Computed values

According to rev-vdW-DF2//r²SCAN+rVV10, tetrakis(dimethylamido)hafnium adsorbed on a full inhibitor layer of (dimethylamino)trimethylsilane (bound by SiMe3(NMe2) → SiC3H9* + C2H6N*; 0.8 per nm²) on bare amorphous HfO2 (1.19 nm² cell) (remark: not checked against measurements; one patch of a glass that a learned potential made) has an energy of molecular adsorption, with negative values meaning bound of -1.45 eV.
According to r²SCAN+rVV10, HfCl4 adsorbed on a full inhibitor layer of (3-aminopropyl)triethoxysilane (bound by APTES → SiC7H18NO2* + C2H5O*; 1.3 per nm²), less one molecule per cell, on bare W(110) (1.48 nm² cell) (remark: not checked against measurements) has an energy of molecular adsorption, with negative values meaning bound of -3.29 eV.
According to optB88-vdW//r²SCAN+rVV10, bis(cyclopentadienyl)nickel adsorbed on a full inhibitor layer of (dimethylamino)trimethylsilane (bound by SiMe3(NMe2) + H* → SiC3H9* + C2H7N; 2.8 per nm²), less one molecule per cell, on amorphous SiO2 with 4.1 OH/nm² (cell footprint 1.45 nm²) (remark: not checked against measurements; one patch of a glass that a learned potential made; the slab has a lower form) has an energy of molecular adsorption, with negative values meaning bound of -0.90 eV.
According to rev-vdW-DF2//r²SCAN+rVV10, H2 adsorbed on TiN(111), with a full layer of O in the places of the next N, and H on one O in three, carrying the product of O-H* + MoCp2H2 → O-MoH(C5H5)2* + H2 (cell footprint 0.93 nm²) (remark: not checked against measurements; the precursor's own reaction is doubtful; the reference surface relaxed to a lower form) has an energy of molecular adsorption, with negative values meaning bound of -0.11 eV.
According to optB88-vdW//r²SCAN+rVV10, (1-ethyl-1,4-cyclohexadiene)(ethylbenzene)ruthenium adsorbed on clean, unfunctionalized surface of amorphous Al2O3 (cell footprint 1.11 nm²) (remark: not checked against measurements; crowded by its periodic images; includes a rearrangement of the surface; one patch of a glass that a learned potential made) has an energy of molecular adsorption, with negative values meaning bound of -2.09 eV.
At the rev-vdW-DF2//r²SCAN+rVV10 level, (cyclopentadienyl)tris(dimethylamido)hafnium adsorbed on a full inhibitor layer of butyl(dimethylamino)dimethylsilane (bound by SiMe2(nBu)(NMe2) → SiC8H20N* + ½ H2; 1.9 per nm²) on bare Ru(0001) (1.57 nm² cell) (remark: not checked against measurements) shows an energy of molecular adsorption, with negative values meaning bound of -0.68 eV.
According to optB88-vdW//r²SCAN+rVV10, bis(1-dimethylamino-2-propoxo)nickel adsorbed on amorphous Si3N4 with surface densities of 4.3 NH2 and 4.3 NH per nm² (cell footprint 2.33 nm²) (remark: not checked against measurements; a lower, reacted state exists; one patch of a glass that a learned potential made; the slab has a lower form) has an energy of molecular adsorption, with negative values meaning bound of -1.39 eV.
According to r²SCAN+rVV10, (tert-butylimido)tris(dimethylamido)tantalum adsorbed on a full inhibitor layer of aniline (bound by aniline → C6H6N* + ½ H2; 5.4 per nm²), less one molecule per cell, on bare Cu(111) (1.48 nm² cell) (remark: not checked against measurements) has an energy of molecular adsorption, with negative values meaning bound of -0.70 eV.
According to RPBE//r²SCAN+rVV10, bis(acetylacetonato)dicarbonylruthenium adsorbed on clean Mo(110) (cell footprint 1.54 nm²) (remark: not checked against measurements; the adsorbed molecule has a nearly broken bond) has an energy of molecular adsorption, with negative values meaning bound of -1.35 eV.